Simulation summary

Ba2ZnS3 (space group Pnma), neutral V_S by DFT (r2SCAN) -> change of the net moment by a vacancy 0.00 μB
Heusler YbAu2In by r2SCAN+rVV10 -> elongation of the equilibrium shape 1, flatness of the equilibrium shape 1, share of the equilibrium shape on its main form of face 46 %, mean surface energy of the equilibrium shape 1.145 J/m², formation energy of a 5 nm particle -0.535 eV per atom, sphericity of the equilibrium shape 0.97
Zr2ZnAs (space group Amm2), (001) surface, sites: 2 by the study of adsorption in the RPA (on RPBE's orbitals and structures) -> energy of CO on one atom less that at its best other site, in the RPA 0.27 eV
Gd5Si2BO13 (010) (space group Pm) by DFT (r2SCAN) (remark: may be polar) -> surface energy 2.10 J/m²
SrSn3O4 (space group P-62c) by hybrid DFT (HSE06) -> calculated least direct gap 2.35 eV
Tl3Te2 (01-11) (space group P-3m1) by DFT (r2SCAN) -> surface energy 0.13 J/m²
Al31TaO48 (space group R3) by DFT (r2SCAN) (remark: the magnetic order is undecided) -> net moment 0.03 μB per atom
FeIr3Al4 (space group P4/mmm) by DFT (r2SCAN) -> shear modulus 146 GPa, Young's modulus 364 GPa
AgPtAsS2 (space group Cmc21) by DFT (r2SCAN) -> net moment 0.00 μB per atom
Mn3Co3Ga2 (space group Pmmm), (001) surface by DFT (r2SCAN) -> adsorption energy of whole H2O in r2SCAN -0.56 eV
Sc2Mn3Co (space group Cmcm), (010) surface by DFT (r2SCAN) -> surface energy 1.66 J/m²
LiHf27Zr26N54 (space group P-1) by DFT (r2SCAN) -> energy of formation -1.92 eV per atom